Simulation summary

amorphous In-Zn oxide (In:Zn = 5:1), O atom (bonded to 2 In and 1 Zn; 2.58 Å from the defect) at an O vacancy holding two H (charge 0; as two H on metals; the missing O was bonded to 3 In; nearest metals In at 2.0 Å, In at 2.1 Å, In at 2.2 Å, In at 3.3 Å and Zn at 3.3 Å) / HSE06 on r2SCAN geometries (remark: such values missed their lab check; a learned potential made the glass) / ¹⁷O quadrupolar coupling constant C_Q: 4.90 MHz
near-interface V_N, SiO₂ on the polar faces of GaN, 3.9 Å into the GaN from interface 1, the Ga face, (0001), of GaN against SiO2 / HSE06 (remark: one site in one model; shallow levels aren't counted) / lowest-energy charge state with the Fermi level at the GaN valence band edge: 3 e / favored charge state under n-type-limit conditions, E_F = E_C of GaN: -1 e
bare (110) face of GaAs, C atom (bonded to 3 H and N; one of 2 alike) of intact adsorbed HNMe2, coverage 0.74 per nm² / HSE06 ΔSCF on r2SCAN+rVV10 geometries (remark: not checked against measurements) / carbon 1s core-electron binding-energy shift relative to C bonded to 3 H and N in gaseous HNMe2: -0.27 eV
amorphous 1:4:1 indium-gallium-zinc oxide, O atom (bonded to 3 Ga at 1.81 to 1.94 Å), defect-free, quenched sample 4 / r2SCAN with semicore states (remark: such values missed their lab check; a learned potential made the glass) / ¹⁷O quadrupolar coupling constant C_Q: 6.62 MHz
neutral Si–N bond hydrolysis in Si(NH₂)₃–N(CH₃)SiH₃ (SiCN cluster model) in water, 3 further explicit waters, in pure water, associative path / ωB97M-V/C-PCM//B3LYP-D4 (remark: this method missed its lab check) / ΔG‡(TS2, H transfer) measured from the separated reactants at 25 °C: 35.5 kJ mol⁻¹ / Gibbs free energy of the second intermediate (adduct) relative to the separated reactants at 25 °C: 11.4 kJ mol⁻¹ / ΔG(TS3, Si–O formation) vs. separated reactants at 25 °C: 63.3 kJ mol⁻¹
bare AlN(10-10), surface Al atom (bonded to 3 N, and to I of the adsorbate; 0.1 Å below the adsorbate-free surface's top heavy atom) beside reacted SiH2I2 (split into H2ISi (on Al and N) and I (on Al)), coverage 1.08 per nm² / PBEsol ΔSCF on r2SCAN+rVV10 geometries (remark: its lab check passed, but had no case like this; other products may be lower) / Al 2p3/2 core-level shift with respect to the substrate line: 0.26 eV
thermal ALD of Ru on Ru(0001) from Ru(cymene)(chd), then chd, doses: 10 Pa for 2 s then 100 Pa for 10 s, with 5 s purges, chd: 1,3-cyclohexadiene, cymene: p-cymene / a mean-field microkinetic model on r2SCAN+rVV10//rev-vdW-DF2 (worse than guessing on published processes) (remark: this model missed its lab check; the model has no sink for the precursor's carbon, so any that stays limits growth; self-limited growth, with solid C favoured; not yet steady) / net growth per cycle of ruthenium at a deposition temperature of 100 °C: 0.38 atoms/nm²
anatase TiO₂:Ta (I41/amd) with Ta_Ti on 6.25% of Ti sites, 1.8×10²¹ cm⁻³, periodic array of neutral dopants, at the undoped r2SCAN lattice, no spin-orbit coupling / LAK on r2SCAN geometries (remark: not checked against measurements) / rigid-band Fermi level above the CBM of the pristine host at the same electron density: 0.437 eV / electronic density of states at E_F from the undoped band structure, rigidly filled with the same number of conduction electrons: 8.8e+21 per eV per cm³
alpha-Al₂O₃ (R-3c, No. 167), pair made of a N dopant on an O site and a Ga dopant on an Al site, charge 0, spin 1/2, about C1 symmetry / r2SCAN on HSE06 geometries / sum of Al atomic spin populations: 0.03 electrons / sum of Ga atomic spin populations: 0.00 electrons / sum of N atomic spin populations: 0.80 electrons / sum of O atomic spin populations: 0.18 electrons
ZrSi₂ (Cmcm, No. 63), Mn dopant on a Zr site / RPBE on r2SCAN geometries (remark: not checked against measurements) / heat of solution of manganese (references: bulk Mn and bulk Zr): 2.62 eV
cluster of 6 palladium atoms on an octahedrally coordinated (1T) PtSe₂ monolayer, lowest form found, unreacted with the surface / PBEsol (remark: the same calculation in r2SCAN+rVV10 missed its lab check; rests on an intact structure that is metastable against reacting with the surface) / average adatom–adatom binding energy per atom of the cluster, isolated-adatom reference (positive = attractive): 0.37 eV / dissociation energy for loss of one atom as an isolated adatom: 0.54 eV / energy per atom relative to the bulk metal: 1.23 eV / cluster binding energy per atom with respect to atoms in vacuum (> 0 if bound): 3.21 eV / dissociation energy into adsorbed 4-atom and 2-atom clusters: 0.83 eV / dissociation energy into adsorbed 3-atom and 3-atom clusters: 0.80 eV
O interstitial near the amorphous HfO₂/monolayer MoS₂ interface, 5.5 Å into the amorphous HfO2 from interface 1, bonded to 1 Hf + 1 O at charge +1, bonded to 3 Hf at charge -2 / HISS (remark: one site in one model; one charge is only metastable; the same calculation in HSE06 missed its lab check) / ε(+1/0) − E_VBM (monolayer MoS₂): -0.07 eV
gas-phase proton-transfer reaction Zn(C₂H₅)(OH) + H₂O → Zn(OH)₂ + C₂H₆ / transition-state theory with Eckart tunneling on PW6B95-D3(BJ)//ωB97X-D3(BJ) (remark: the same calculation in ωB97M-V missed its lab check on rates) / log10 k at 100 °C (high-pressure limit, k in cm³ molecule⁻¹ s⁻¹): -25.5 / log10 k at 200 °C (high-pressure limit, k in cm³ molecule⁻¹ s⁻¹): -23.1 / log10 k at 300 °C (high-pressure limit, k in cm³ molecule⁻¹ s⁻¹): -21.4 / log10 k at 400 °C (high-pressure limit, k in cm³ molecule⁻¹ s⁻¹): -20.2
amorphous Ga-Zn mixed oxide with a molar Ga-to-Zn ratio of 2:1, Ga atom (bonded to 4 O at 1.81 to 1.90 Å) (the lower in coupling of 2 such), defect-free, quenched sample 8 / LAK on r2SCAN geometries (remark: such values missed their lab check; a learned potential made the glass) / ⁷¹Ga C_Q: -9.1 MHz
free-standing puckered GeSe ML with S at one Se site / rev-vdW-DF2 (remark: a lower bound, as the guest's own compounds aren't counted; not checked against measurements) / E_form (neutral, Ge-rich, α-S reservoir): -0.44 eV / E_form (neutral, Se-rich, α-S reservoir): -0.15 eV
amorphous In-Zn mixed oxide with a molar In-to-Zn ratio of 1:2, O atom (bonded to 2 In and 2 Zn; 3.89 Å from the defect) at an O vacancy holding one H (charge +1; as H on metal; the missing O was bonded to 1 In and 3 Zn; nearest metals Zn at 1.7 Å, In at 1.9 Å, Zn at 2.2 Å, Zn at 2.7 Å and In at 3.3 Å) / LAK on r2SCAN geometries (remark: such values missed their lab check; a learned potential made the glass) / ¹⁷O quadrupolar coupling constant C_Q: -3.13 MHz
BN (F-43m, No. 216), Co dopant on a B site, neutral, 2 unpaired electrons / PBEsol (partly with r2SCAN force constants) + T-matrix and Boltzmann transport (remark: the same calculation in r2SCAN missed its lab check; leaves out scattering by the defect's spin or reorientation; rough, as it's largely extrapolated to long waves; rough, as its electronic state depends on the k-points; the force constants are rough; sensitive to a small gap between the defect's levels) / lattice thermal conductivity at 300 K for a defect concentration of 1 × 10²¹ cm⁻³: 94.9 W/(m K)
gas-phase dissociative electron attachment e⁻ + P(NEt2)2(OH) → P(NEt2)2⁻ + OH / ωB97M-V//ωB97X-D3(BJ) (remark: not checked against measurements) / 0 K thermochemical threshold energy: 3.57 eV
Sn monomer at a close-packed step on Au(100) / PBEsol / energy change for attachment to the step from the lower terrace, relative to the terrace site: -0.044 eV
F_O defect in a-In-Ga-O (In/Ga = 2/1), at an O site originally bonded to Ga at 1.92 Å, Ga at 1.93 Å, In at 2.12 Å, In at 2.17 Å / HISS (remark: a learned potential made the glass; not checked against measurements; one site in one model) / Fermi level, counted upwards from the conduction band minimum, at which the ion takes two electrons and parts into a neutral O vacancy and a distant ion (charge +1): 0.42 eV
bare anatase TiO2(101), surface Ti atom (bonded to 5 O, and to N of the adsorbate; 0.7 Å below the adsorbate-free surface's top heavy atom; one of 2 alike) beside intact adsorbed SiH(NMe2)3, coverage 0.86 per nm² / PBEsol ΔSCF on r2SCAN+rVV10 geometries (remark: its lab check passed, but had no case like this; at best metastable, as a reacted form is lower; less sure, as electrons probably drifted into a level that the hole pulls down; less sure for a transition metal in a compound) / Ti 2p3/2 core-level shift with respect to the substrate line: -0.10 eV
3C-SiC, Fe dopant on a Si site, 3C polytype, charge +1, spin 1/2, about D2d symmetry / r2SCAN on HSE06 geometries (remark: the ground state is unsure; may be spin-contaminated) / sum of C atomic spin populations: -0.28 electrons / sum of Fe atomic spin populations: 1.21 electrons / sum of Si atomic spin populations: 0.08 electrons
reaction Ir(EtCp)* + H* → Ir* + EtCpH* on Ir(100), EtCpH: 1-ethylcyclopentadiene / optB88-vdW//rev-vdW-DF2 (remark: this method puts whole depositions too far uphill) / surface reaction energy ΔE, each adsorbate in its own cell: 0.67 eV
β-Si3N4 (P63/m), Pd on Si's site, charge 0, spin 1, about C1 symmetry, nucleus: Si with 4 N at 1.71 to 1.75 Å, 2.89 Å from the atom with the most spin / PBEsol on HSE06 geometries (remark: the ground state is unsure) / site spin magnetisation (Voronoi-cell integration): 0.006 electrons